Task: estimate the HSE06 on r2SCAN geometries result for an In atom (bonded to 6 O; 3.10 Å from the defect) at interstitial H (charge +1; as a hydroxyl; nearest metals Ga at 2.4 Å, Zn at 2.5 Å, In at 2.7 Å, Ga at 2.8 Å and In at 3.1 Å) in amorphous-phase InGaZnO₄ (remark: such values missed their lab check, which had only other elements; a learned potential made the glass).
Answer: C_Q(¹¹⁵In) -252 MHz